Computed values

We ran r²SCAN on GaMoO3 [R-3] and found that its largest atomic magnetic moment is 1.21 μB, its Js is 0.00 T and its lowest energy among non-FM spin configurations, referenced to FM is -146 meV per magnetic atom.
We ran r²SCAN+U on Ca1 F6 Mo1 [P4₂/mcm] and found that its largest atomic magnetic moment is 1.12 μB, its Js is 0.00 T and its lowest energy among non-FM spin configurations, referenced to FM is -2 meV per magnetic atom.
When Ba2 Cu1 O4 Pd1 [Imma] is calculated with r²SCAN, the largest atomic magnetic moment is 0.48 μB, the Js is 0.00 T and the lowest energy among non-FM spin configurations, referenced to FM is -74 meV per magnetic atom.
When Co1 Fe1 P1 [P4/nmm] is calculated with PBE, the largest atomic magnetic moment is 1.73 μB, the Js is 0.67 T, the unsigned degree of spin polarisation at EF is 34 % and the lowest energy among non-FM spin configurations, referenced to FM is 45 meV per magnetic atom.